Calculated properties

- methylated a-SiO2 representing SiOCH, with surface densities of 2.8 nm⁻² for Si-CH3 and 1.4 nm⁻² for OH, reaction C-H* + RuO4 → C-(RuO4·H)* at a full inhibitor layer of pivalic acid (bound by tBuCOOH + OH* → C5H9O2* + H2O; 0.7 per nm²), 1.45 nm² cell: r2SCAN+rVV10 (remark: one patch of a glass that a learned potential made; the slab may have a lower form) reacting H-O distance at the transition state 1.12 Å, reacting O-C distance at the transition state 2.19 Å, reacting C-H distance at the transition state 1.50 Å